Computed values

bare Ru(0001) versus methylated amorphous SiO₂ (a model of SiOCH), with 2.8 Si-CH₃ and 1.4 OH per nm², initial uptake of (2,4-dimethylpentadienyl)(ethylcyclopentadienyl)ruthenium after the inhibitor butanal (100 Pa; a full layer wherever it stays), precursor at 10 Pa by transition-state theory on rev-vdW-DF2//r2SCAN+rVV10 (no better than guessing on published processes) (remark: this method missed its lab check on sticking probabilities; first steps on ideal surfaces, not a film's selectivity; one patch of a glass that a learned potential made; the limits are for a further step that takes 1 s or no time; the slab may have a lower form; this approach missed its lab check on selectivity; uptake on Ru(0001) may be too high; uptake on SiOCH may be too low) => lower limit of log10 of the uptake rate on Ru(0001) over that on SiOCH (150 °C) -1.5, upper limit of log10 of the uptake rate on Ru(0001) over that on SiOCH (150 °C) 0.0